Calculated properties

Q: What does DFT (r2SCAN) give for LaNi4Cu8 in I4/mmm?
A: The mean Bader charge (La) is 1.53 e, the mean Bader charge (Ni) is -0.24 e and the mean Bader charge (Cu) is -0.07 e.

Q: What does DFT (r2SCAN) give for Y6Mg5Au in Cmmm?
A: The mean Bader charge (Y) is 1.16 e, the mean Bader charge (Mg) is -0.84 e and the mean Bader charge (Au) is -2.75 e.

Q: What does r²SCAN+rVV10 give for C16H13Cl in P-1?
A: The mean Bader charge (C) is -0.03 e, the mean Bader charge (H) is 0.06 e and the mean Bader charge (Cl) is -0.26 e.

Task: estimate the DFT (r2SCAN) result for MgZn3Se4 in P-43m.
Answer: mean Bader charge (Mg) 1.64 e, mean Bader charge (Zn) 0.84 e and mean Bader charge (Se) -1.04 e